First-principles data

At the rev-vdW-DF2 level, atomic Si adsorbed on Rh(111) precovered with 7.9 CO per nm² (1.01 nm² cell) shows a shortest interfacial Si–Rh bond, adsorbate Si to surface Rh of 2.29 Å.